Simulation summary

TiBe5N4 in #160 by HSE -> calculated smallest direct band-gap energy E_g,dir 2.26 eV
Nb2LiRbO4 in #164 by r²SCAN -> magnetic moment per atom 0.00 μB/atom
(COS)2(CO2)9 in Pc by r2SCAN+rVV10 -> magnetic moment per atom 0.00 μB/atom
Al6In6SbAs11 in #17 by HSE -> calculated smallest direct band-gap energy E_g,dir 1.13 eV
W10Ta5K4N20 in #38, (100) face by r2SCAN+rVV10 -> E_surf 0.81 J m-2
TaTi6C7 in #148 by r²SCAN -> magnetic moment per atom 0.00 μB/atom
MnCo10Ga9 in I4/m by r²SCAN -> calculated density 9.04 g/cc, decomposition energy ΔE_d (compound minus competing phases) 5 meV per atom, cohesive energy of the solid 4.00 eV atom⁻¹, DOS at E_F 0.34 per eV per atom
Os4ZnGa6Si in P2, (11-1) surface by r²SCAN (remark: may be polar) -> E_surf 1.77 J m-2
Mo2ZnLi2O8 in #146 by HSE -> calculated bandgap 5.69 eV
Sb2Te in #166 by r2SCAN+rVV10 -> magnetic moment per atom 0.00 μB/atom
Pd35Hf7Te12 in #65 by r²SCAN -> mean atomic volume 19.8 Å^3/atom
wurtzite-stannite ZnCu2SiS4 by the study of doping limits (r2SCAN, against HSE06's band edges) -> CBM energy minus n-type Fermi-level pinning energy 1.50 eV, p-type Fermi level limit above E_v 0.14 eV, larger of the n-type and p-type doping limits 1.50 eV
AuSr2O3 in #12, (11-2) face by r²SCAN -> E_surf 0.47 J m-2
Mo2Al4O9 in #165 by HSE -> magnetic moment per atom 0.00 μB/atom
Hg2CuBS4 in #82, H interstitial by r2SCAN, against HSE06's band edges -> formation energy of H_i⁺ at the VBM 0.49 eV
TiHf2Ge2 in #127 by r²SCAN -> average energy of a set of vacancies 2.53 eV
PtBiTe in #29 by r²SCAN -> heat of formation -0.35 eV atom⁻¹
Ta2La2Rb2O9 in #123 by r²SCAN -> bulk modulus 75 GPa
FeWN2 in P63/mmc, (10-14) surface by r²SCAN (remark: perhaps lowered by a distortion) -> E_surf 2.13 J m-2
Y4Pb2N3 in #164 by r²SCAN (remark: with spin-orbit coupling) -> decomposition energy ΔE_d (compound minus competing phases) 127 meV per atom
NaSiB3O7 in #4 by r2SCAN+rVV10 -> mean atomic volume 9.1 Å^3/atom
Mg5N2Te2 in #55, (010) face by r2SCAN+rVV10 -> E_surf 0.72 J m-2
Zn2HgTe3 in #9 by HSE06 with spin-orbit coupling -> difference between the direct and fundamental band gaps (HSE06+SOC) 0.00 eV, spin–orbit lowering of the HSE06 gap E_g 0.30 eV
Th4Ba2LiRbCO3F12 in #67 by r2SCAN+rVV10 -> calculated bandgap 3.18 eV